Compound & Symmetry & System & Functional & Remark & Result & expt. \\
\hline
CoNi3Pt2 & Cm, monoclinic & (010) slab, 6.6 Å thick layer & r2SCAN+rVV10 & doubtful: it includes the strain energy of another functional's geometry & surface energy 2.6 J m-2 & - \\
O10TaV3 & P1, triclinic & - & DFT-PBEsol & - & theoretical band gap 1.8 eV & - \\
AuCrF6 & R-3, rhombohedral & - & r2SCAN+rVV10 & - & largest atomic spin magnetic moment 2.244 Bohr magnetons & - \\
CrFeSi & F-43m & (110) surface, 5.6 Å film & DFT-PBEsol & - & largest atomic spin magnetic moment 1.664 Bohr magnetons & - \\
AlInSe6Zn3 & R3, rhombohedral & arsenic-on-selenium substitution (next to 1 In and 3 Zn), site fraction 1/18 & DFT-HSE06 & - & theoretical widest gap in the density of states around EF 2.210 eV; theoretical occupied-unoccupied gap 0.000 eV & - \\
ordered HgSe0.2Te0.8 & I-4, tetragonal & - & PET-OMAD-S (machine-learned potential) & - & volume 33 Å³ per atom & - \\
CoU & I213, cubic & - & DFT-PBEsol & - & a-axis length 6.219 angstrom; calculated density 16.40 g/cm3; average nearest-neighbor distance ⟨dNN⟩ 2.555 angstrom; shortest interatomic distance d_min 2.555 angstrom & a = 6.353 Å (Ba), density 15.37 g/cm³ (body-centered cubic) \\
O4TaTi & P2/c, monoclinic & (001) slab, 5.0 Å thick layer & DFT-PBEsol & - & magnetization M 0.1 Bohr magnetons per atom & - \\
CrCo4Ga3 & P4/mmm & neutral Co vacancy (8-fold site), 32-atom cell, from the pure elements & PET-OMat-S (machine-learned potential) & - & formation energy 0.4 eV & - \\
Cd2CsKSb2 & P-3m1, trigonal & silver-on-cadmium substitution, site fraction 1/8 & DFT-PBEsol & doubtful & net magnetic moment of the simulation cell (spin only) 0.288 Bohr magnetons; largest atomic spin magnetic moment 0.031 Bohr magnetons & - \\
As3S6Sc & P21/m, monoclinic & - & DFT (LDA) & - & theoretical widest gap in the density of states around EF 0.389 eV; theoretical occupied-unoccupied gap 0.389 eV & - \\
MoPt & Pmma & (110) surface, 7.0 Å film & DFT (LDA) & - & E_vac − EF 4.9 eV & - \\
Hf3S3Se2Te & P3m1, trigonal & neutral hafnium vacancy (next to 3 S), supercell of 36 atoms & DFT (LDA) & - & density of states within about 0.4 eV of the Fermi energy 0.158 states/eV per atom & - \\
HLuOSe & P21/m, monoclinic & (010) slab, 5.8 Å thick layer & AM05 & - & valence band maximum below the vacuum level 4.5 eV & - \\
BaIn2Te4 & I422, tetragonal & (100) slab, 8.5 Å thick layer & DFT-r2SCAN & - & surface energy 0.2 J m-2 & - \\
Ga3Al2As5 & I-4m2 & - & TM & - & theoretical band gap 1.3 eV & Al0.40Ga0.60As (alloy, F-43m): band gap 1.92 eV (film, 296 K, band-edge photoluminescence peak energy, composition by AES) \\
1T-SiTe2 & P-3m1 & Cu substituting for Si, 1 in 9 & PBEsol+SOC & - & density of states within about 0.4 eV of the Fermi energy 0.456 states/eV per atom & - \\
Cu2Al & P-3m1 & (10-10) surface, 10.7 Å film & MS-B86bl & - & E_vac − EF 4.4 eV & - \\
CoSe & - & arsenic-on-selenium substitution in a sheet, site fraction 1/18 & DFT (LDA) & doubtful: it includes the strain energy of another functional's geometry & substitution energy E_sub 0.5 eV & - \\
Ta3W2Mo & P4/mmm & (110) surface, 4.5 Å film & DFT-PBEsol & - & surface energy 3.1 J m-2 & - \\
Zr2Pt9Sn & P4/mmm & Cu substituting for Pt (site 2 of 4), 1 in 18 & DFT-r2SCAN & - & substitution energy E_sub 1.1 eV & - \\
Ag3HfF7 & Cm & - & DFT-PBEsol & - & a-axis length 7.552 angstrom; b-axis length 7.799 angstrom; c 6.245 angstrom; angle β between the conventional lattice vectors a and c 119.8 deg & - \\
Br6CaMgNa2 & R3, rhombohedral & - & GW (G₀W₀@HSE06) & - & theoretical band gap 7.0 eV & - \\
MnO4Ti & P2/c, monoclinic & - & HISS & not the ground state; doubtful & directionally averaged hole effective mass (harmonic mean) 0.934 m₀ & - \\
Mo5NbW2 & I4/mmm, tetragonal & neutral antisite molybdenum on the tungsten sublattice, 32-atom supercell, elemental reference states & PET-OMAD-S (machine-learned potential) & - & formation energy 0.0 eV & - \\
Mg2SSe4Zn3 & Imm2, orthorhombic & - & DFT-r2SCAN & - & theoretical widest gap in the density of states around EF 2.355 eV; theoretical occupied-unoccupied gap 2.355 eV & - \\
Cu4Pt3 & I4/mmm, tetragonal & (100) slab, 4.1 Å thick layer & DFT-HSE06 & - & density of states within about 0.2 eV of the Fermi energy 0.473 states/eV per atom & - \\
ordered In2S1.5Se1.5 & C2, monoclinic & - & PET-MAD-S 1.6 (machine-learned potential) & without LO-TO splitting & maximum zone-center phonon frequency (no LO-TO splitting) 305 1/cm & - \\
Hf2PtV & P4/mmm, tetragonal & (110) slab, 6.9 Å thick layer & BLYP & - & magnetization M 0.5 Bohr magnetons per atom & - \\
BaGdO2 & R-3m, rhombohedral & (11-20) slab, 3.5 Å thick layer & DFT-PBEsol & - & average nearest-neighbor distance ⟨dNN⟩ 2.226 angstrom; z_max − z_min of the slab's atomic positions 2.604 angstrom; shortest interatomic distance d_min 2.153 angstrom & - \\
ordered Ag7Sn0.5Ge0.5 & Amm2, orthorhombic & neutral interstitial oxygen, supercell of 32 atoms & DFT-r2SCAN & - & maximum change in position of a host atom 0.624 angstrom & - \\
F6PbZn & R-3, rhombohedral & (11-20) slab, 13.1 Å thick layer & r2SCAN+rVV10 & - & conduction band minimum below the vacuum level 7.0 eV & - \\